First-principles data

When a neutral Se vacancy (next to 1 In) in LaInOSe2 (Aem2) (30-atom cell, from the pure elements) is calculated with HSE06 (remark: doubtful: it includes the strain energy of another functional's geometry), the formation energy is 1.6 eV.
We ran r²SCAN+rVV10 on a neutral Cr-on-Mg antisite defect (Cr(Mg)) in Mg2Cr3GaS8 (R-3m, #166) (28-atom cell, from the pure elements) (remark: not the ground state; doubtful: it includes the strain energy of another functional's geometry) and found that its formation energy is 2.0 eV.
We ran optB88-vdW on a neutral Sb vacancy (V(Sb)) in Na2AgSbCl6 (R3, #146) (40-atom cell, from the pure elements) (remark: doubtful: it includes the strain energy of another functional's geometry) and found that its formation energy is 3.7 eV.
We ran MACE-MPA-0 (machine-learned potential) on a neutral Mg vacancy (14-fold site) in Mg6Ag5Sn (C2/m) (24-atom cell, from the pure elements) and found that its formation energy is 1.1 eV.